DFT results

Formula & Space group & System & Method & Remark & Result & expt. \\
\hline
HfZrN2 & C2/m & +0.8% biaxial strain in the (010) plane & MACE-MPA-0 (machine-learned potential) & - & atomic volume 12.1 Å³/atom & - \\
Sn$_{8}$AuAg & #21 & - & PET-OMat-S (machine-learned potential) & - & bulk modulus B 49 GPa & - \\
Cd$_{2}$SeTe & #160 & -2.4% (0001) biaxial strain & SevenNet-0 (machine-learned potential) & - & E$_{strain}$ 6.016 meV per atom; average in-plane stress (σ$_{xx}$ + σ$_{yy}$)/2 (tensile > 0) -1.286 GPa & - \\
WS$_{3}$ & #221 & - & PET-OMAD-S (machine-learned potential) & - & Hill-averaged shear modulus G$_{H}$ 39.10 GPa; polycrystalline Young's modulus (Hill) 103.9 GPa; single-crystal elastic constant C11 229.9 GPa; single-crystal elastic constant C12 36.96 GPa; single-crystal elastic constant C44 19.12 GPa & - \\
BiCdBaF & #129 & - & PET-MAD-S 1.6 (machine-learned potential) & without LO-TO splitting & highest phonon wavenumber at q = 0 (without LO–TO splitting) 213 cm^-1 & - \\
BiNbK$_{2}$O$_{6}$ & #225 & - & mBJ & doubtful & harmonic mean of the directional hole effective masses 1.851 m0 & - \\
BN & P-6m2 & -3% biaxial strain in the (0001) plane & rev-vdW-DF2 & - & lattice constant a 2.435 angstrom; cell length c 6.464 angstrom; density ρ 2.483 g/cm³; mean nearest-neighbour (NN) spacing 1.406 angstrom; distance from boron to the closest atom in its first coordination shell 1.406 angstrom; first-shell B bond distance (max.) 1.406 angstrom & unstrained BN (cubic (borazon), F-43m): density 3.45 g/cm³ (single crystal); unstrained BN (α-BN, graphite type, P-6m2): a = 2.504, c = 6.674 Å \\
t-ZrO$_{2}$ & - & at 1.5 gigapascals & PBEsol & - & static relative permittivity 45.5 & ZrO2 (tetragonal, P42/nmc) at ambient pressure: static permittivity 26 (ceramic, 298 K, at 100 kHz) \\
ordered MoS0.25Se0.25Te1.5 & Pm & - & MACE-MPA-0+D3(BJ) (machine-learned potential) & - & formation energy from the elements -0.39 eV/atom & - \\
C$_{7}$Sn & #8 & - & MACE-MPA-0 (machine-learned potential) & without LO-TO splitting & highest phonon wavenumber at q = 0 (without LO–TO splitting) 1272 cm^-1 & - \\
WTa$_{5}$C$_{6}$ & #65 & uniaxial [001] strain of -1% & PBE & - & density of states within about 0.4 eV of the Fermi energy 0.345 states/eV per atom; uniaxial tensile stress (negative in compression) -8.179 GPa & - \\
GeSb$_{2}$S$_{4}$ & #160 & - & rev-vdW-DF2 & - & calculated E$_{gap}$ 0.19 eV & - \\